Q: What does HSE give for a N interstitial (Nᵢ) in aluminum nitride (charge +1, spin 1, about Cs symmetry, nucleus: Al with 4 N at 1.90 to 1.91 Å, 2.77 Å from the atom with the most spin) (remark: the isotropic part lacks core polarization)?
A: The ²⁷Al principal hyperfine constant Aii (smallest in magnitude) is -1.20 MHz, the intermediate-magnitude principal component of A(²⁷Al) is -2.81 MHz and the largest-magnitude principal value of the ²⁷Al hyperfine tensor is -2.86 MHz.

Q: What does HSE give for interstitial Fe in alpha-Al2O3 [R-3c] (charge +3, spin 1/2, about Ci symmetry, nucleus: Al with 6 O at 1.80 to 2.10 Å, 2.85 Å from the atom with the most spin, mean of 2 alike, the lower in isotropic coupling's size of 2 such) (remark: the isotropic part lacks core polarization)?
A: The ²⁷Al principal hyperfine constant Aii (smallest in magnitude) is 2.02 MHz, the intermediate-magnitude principal component of A(²⁷Al) is 2.10 MHz and the largest-magnitude principal value of the ²⁷Al hyperfine tensor is 5.16 MHz.